DFT results

When a (11-20)-oriented surface of Cu2BaSe2 [#164] (4.2 Å film) is calculated with DFT-PBEsol, the EA is 2.26 eV. We ran DFT (LDA) on a sheet of Y2GeCl2 [P-3m1] (2 layers) and found that its EA is 4.68 eV. When a 2D sheet of Ga4In2Te3Se3 [#8] (2 layers) is calculated with HSE06+D3(BJ) (remark: doubtful), the EA is 3.88 eV. When the (010) surface of InGaAsSb [Cm] (8.6 Å film) is calculated with DFT (LDA), the EA is 4.04 eV. When a 2D sheet of TiZr2S6 [#12] (2 layers) is calculated with DFT (r2SCAN), the EA is 5.62 eV. We ran optB88-vdW on a (1 0 0)-oriented surface of AlGaBa [#129] (4.4 Å film) and found that its EA is 2.73 eV. We ran DFT (r2SCAN) on a (0 0 1)-oriented surface of AlInSe2 [#15] (9.8 Å film) and found that its EA is 3.53 eV. We ran DFT (r2SCAN) on a (10-10)-oriented surface of PtCuF6 [#148] (7.2 Å film) and found that its EA is 8.33 eV.